barium titanium oxide BaTi6O13 (space group P-1) / r2SCAN / Ba phonon band center: 86 cm⁻¹ / Ti phonon band center: 301 cm⁻¹ / O phonon band center: 436 cm⁻¹
potassium platinum selenide K2PtSe2 (space group Immm) / r2SCAN+rVV10 / K phonon band center: 117 cm⁻¹ / Pt phonon band center: 115 cm⁻¹ / Se phonon band center: 150 cm⁻¹
praseodymium phosphide PrP5 (space group P21/m) / r2SCAN / Pr phonon band center: 110 cm⁻¹ / P phonon band center: 295 cm⁻¹
CaV2P3O12 (space group C2) / r2SCAN+U / Ca phonon band center: 191 cm⁻¹ / V phonon band center: 314 cm⁻¹ / P phonon band center: 639 cm⁻¹ / O phonon band center: 500 cm⁻¹
Y4N2Se2S (space group C2/m) / r2SCAN / Y phonon band center: 169 cm⁻¹ / N phonon band center: 471 cm⁻¹ / Se phonon band center: 133 cm⁻¹ / S phonon band center: 240 cm⁻¹
lithium cobalt oxide Li8CoO6 (space group P63cm) / r2SCAN+U / Li phonon band center: 438 cm⁻¹ / Co phonon band center: 301 cm⁻¹ / O phonon band center: 402 cm⁻¹
delafossite CoPdO2 (space group R-3m) / r2SCAN+U / Co phonon band center: 363 cm⁻¹ / Pd phonon band center: 176 cm⁻¹ / O phonon band center: 584 cm⁻¹
CrSc2TeO8 (space group Cmmm) / r2SCAN / Sc phonon band center: 280 cm⁻¹ / Cr phonon band center: 310 cm⁻¹ / Te phonon band center: 250 cm⁻¹ / O phonon band center: 451 cm⁻¹
cesium neodymium cadmium telluride CsNdCdTe3 (space group Cmcm) / r2SCAN+rVV10 / Cs phonon band center: 52 cm⁻¹ / Nd phonon band center: 93 cm⁻¹ / Cd phonon band center: 96 cm⁻¹ / Te phonon band center: 95 cm⁻¹
C6H4Cl2CuN2S (space group P21/m) / r2SCAN+rVV10 / Cu phonon band center: 169 cm⁻¹ / C phonon band center: 861 cm⁻¹ / N phonon band center: 683 cm⁻¹ / H phonon band center: 1656 cm⁻¹ / S phonon band center: 358 cm⁻¹ / Cl phonon band center: 163 cm⁻¹
magnesium mercury oxide Mg3HgO4 (space group Pmn21) / r2SCAN / Mg phonon band center: 350 cm⁻¹ / Hg phonon band center: 74 cm⁻¹ / O phonon band center: 424 cm⁻¹
Sr3EuCl8 (space group I4/mmm) / r2SCAN+rVV10 / Sr phonon band center: 109 cm⁻¹ / Eu phonon band center: 79 cm⁻¹ / Cl phonon band center: 156 cm⁻¹
monoclinic LiYO2 (space group P21/c) / r2SCAN / Li phonon band center: 395 cm⁻¹ / Y phonon band center: 201 cm⁻¹ / O phonon band center: 391 cm⁻¹
cesium uranium bromide Cs2UBr6 (space group Fm-3m) / r2SCAN+U / Cs phonon band center: 39 cm⁻¹ / U phonon band center: 102 cm⁻¹ / Br phonon band center: 86 cm⁻¹
bismuth magnesium vanadium oxide BiMgVO5 (space group P21/c) / r2SCAN / Bi phonon band center: 106 cm⁻¹ / Mg phonon band center: 307 cm⁻¹ / V phonon band center: 422 cm⁻¹ / O phonon band center: 423 cm⁻¹
CuAuS (space group Cmcm) / r2SCAN / Cu phonon band center: 128 cm⁻¹ / Au phonon band center: 82 cm⁻¹ / S phonon band center: 310 cm⁻¹
CrSbSe3 (space group Pnma) / r2SCAN+rVV10 / Cr phonon band center: 222 cm⁻¹ / Sb phonon band center: 104 cm⁻¹ / Se phonon band center: 148 cm⁻¹
zinc tin telluride Zn2SnTe4 (space group P-42m) / r2SCAN+rVV10 / ⟨ωph⟩: 117 cm⁻¹ / Debye temperature θD from the average phonon frequency: 224 K / largest phonon band gap: 8 cm⁻¹ / zero-point energy: 21.7 meV atom⁻¹ / specific heat cv at 298 K: 0.222 J/g·K
CuAl2Cl8 (space group P21/c) / r2SCAN+rVV10 / Cu phonon band center: 145 cm⁻¹ / Al phonon band center: 358 cm⁻¹ / Cl phonon band center: 177 cm⁻¹
YCrB2O6 (space group R-3) / r2SCAN+U / Y phonon band center: 168 cm⁻¹ / Cr phonon band center: 321 cm⁻¹ / B phonon band center: 899 cm⁻¹ / O phonon band center: 518 cm⁻¹
sodium aluminum phosphide Na3AlP2 (space group Ibam) / r2SCAN / Na phonon band center: 149 cm⁻¹ / Al phonon band center: 290 cm⁻¹ / P phonon band center: 233 cm⁻¹
potassium lanthanum telluride KLaTe2 (space group R-3m) / r2SCAN+rVV10 / K phonon band center: 110 cm⁻¹ / La phonon band center: 100 cm⁻¹ / Te phonon band center: 88 cm⁻¹
bismuth rhodium oxide BiRh3O6 (space group Cmmm) / r2SCAN / Bi phonon band center: 101 cm⁻¹ / Rh phonon band center: 240 cm⁻¹ / O phonon band center: 478 cm⁻¹
strontium copper sulfide SrCu2S2 (space group Pnma) / r2SCAN / Sr phonon band center: 116 cm⁻¹ / Cu phonon band center: 110 cm⁻¹ / S phonon band center: 236 cm⁻¹
ScSe2 (space group C2/m) / r2SCAN / Sc phonon band center: 195 cm⁻¹ / Se phonon band center: 145 cm⁻¹
LaC2IO6 (space group C2/c) / r2SCAN / La phonon band center: 128 cm⁻¹ / C phonon band center: 989 cm⁻¹ / I phonon band center: 106 cm⁻¹ / O phonon band center: 491 cm⁻¹
Cu2ZnIn2S5 (space group Cm) / r2SCAN / Cu phonon band center: 109 cm⁻¹ / Zn phonon band center: 143 cm⁻¹ / In phonon band center: 124 cm⁻¹ / S phonon band center: 265 cm⁻¹
magnesium vanadium oxide MgV2O6 (space group Amm2) / r2SCAN / Mg phonon band center: 321 cm⁻¹ / V phonon band center: 371 cm⁻¹ / O phonon band center: 452 cm⁻¹
K3B6O10Br (space group R3m) / r2SCAN / K phonon band center: 132 cm⁻¹ / B phonon band center: 889 cm⁻¹ / O phonon band center: 580 cm⁻¹ / Br phonon band center: 76 cm⁻¹
HgCu2SiTe3S (space group Cm) / r2SCAN+rVV10 / Cu phonon band center: 120 cm⁻¹ / Hg phonon band center: 59 cm⁻¹ / Si phonon band center: 324 cm⁻¹ / Te phonon band center: 118 cm⁻¹ / S phonon band center: 255 cm⁻¹
Co-Ru compound CoRu (space group Pmma) / r2SCAN / Co phonon band center: 206 cm⁻¹ / Ru phonon band center: 184 cm⁻¹
Ba2Zr3S8 (space group C2/m) / r2SCAN+rVV10 / Ba phonon band center: 88 cm⁻¹ / Zr phonon band center: 153 cm⁻¹ / S phonon band center: 228 cm⁻¹